WSSe in R3m, #160 was studied in PBEsol+D3(BJ)-ATM, where its E_f equals -0.81 eV atom⁻¹. ordered W0.25Mo0.75 in Cmme, #67 was studied in PBE, where its E_f equals 0.00 eV atom⁻¹. Within PBE, Pd8SnPb3Ge4 in Cm, #8 is found to have an E_f of -0.34 eV atom⁻¹. Within PBE, HfTiN in Cmmm is found to have an E_f of -1.34 eV atom⁻¹. Within PBE+D3(BJ), ordered Mg0.5Zn0.5O in Pmmn, #59 (remark: doubtful: it includes the strain energy of another functional's geometry) is found to have an E_f of -2.08 eV atom⁻¹. Within optB86b-vdW, TiSnS4 in C2/m (remark: doubtful: it includes the strain energy of another functional's geometry) is found to have an E_f of -0.94 eV atom⁻¹. Ca8Bi4SO in Cmmm was studied in PBEsol, where its E_f equals -1.41 eV atom⁻¹. AgTe2Se in I4/mmm, #139 was studied in MACE-MPA-0 (machine-learned potential), where its E_f equals -0.05 eV atom⁻¹. Within PBE, Mo2ZrTi2N5 in C2/m, #12 (remark: doubtful: it includes the strain energy of another functional's geometry) is found to have an E_f of -1.34 eV atom⁻¹. YScAlN3 in C2/c, #15 was studied in PET-OMat-S (machine-learned potential), where its E_f equals -1.47 eV atom⁻¹. Within PBE, Zn2SiGeP4 in I-4 is found to have an E_f of -0.28 eV atom⁻¹. Within PBE, cesium hexachloroiridate in Fm-3m, #225 (remark: doubtful: it includes the strain energy of another functional's geometry) is found to have an E_f of -1.39 eV atom⁻¹. ordered Sn0.25Si0.75 in I-42d, #122 was studied in r2SCAN (remark: doubtful: it includes the strain energy of another functional's geometry), where its E_f equals 0.47 eV atom⁻¹. Within PBEsol, Hf2TiCN2 in P3m1, #156 is found to have an E_f of -1.66 eV atom⁻¹. LiGaS2 in Pna21 was studied in r2SCAN (remark: doubtful: it includes the strain energy of another functional's geometry), where its E_f equals -1.21 eV atom⁻¹. LiGeTaO5 in C2/c, #15 was studied in LDA (remark: doubtful: it includes the strain energy of another functional's geometry), where its E_f equals -2.59 eV atom⁻¹.